Simulation summary

## trigonal C2Si (No. 156), -2.4% biaxial strain in the (0001) plane
PBE results
lattice constant a: 2.871 angstrom
c: 7.249 angstrom
volumetric mass density: 3.345 g cm⁻³
⟨dNN⟩: 1.705 angstrom
minimum first-shell coordination distance d_min of Si: 1.800 angstrom
maximum distance from Si to its first-shell neighbors: 1.895 angstrom

## Ag2Tl2AsCl (Pmn21), -2% uniaxial strain along [001]
RPBE results
electronic DOS in a window of about ±0.4 eV centered on the Fermi energy: 0.127 states/eV per atom